First-principles data

SCAN predicts that Li2Rb2SeS (P4mm, tetragonal) (1 + 1 superlattice) has a calculated Eg of 3.12 eV.
DFT-r2SCAN gives RuBiO3 (R3c, rhombohedral) (remark: doubtful) an average DOS within approximately ±0.4 eV of the Fermi level of 0.586 states/eV per atom.